Computed values

| crystal | symmetry | functional | remark | ΔH_mix relative to BeHg3S4 (P-43m) and BePb3S4 (P-43m) [meV/atom] |
|---|---|---|---|---|
| Pb2HgBeS4 | P-42m, no. 111 | r²SCAN | doubtful: the cell and its end members may not have kept one structure | 12.73 |